| Compound | Space group | System | Theory | m_Zn at the TS [Bohr magnetons] | Relaxation volume at the saddle point [Å3] | Shortest Zn–Si separation in the transition-state geometry [Å] | Shortest Zn–Ta separation in the transition-state geometry [Å] |
|---|---|---|---|---|---|---|---|
| TaSi2 | P6222 | Zn migration by the interstitial mechanism | r2SCAN | 0.0 | 18.2 | 2.18 | 2.51 |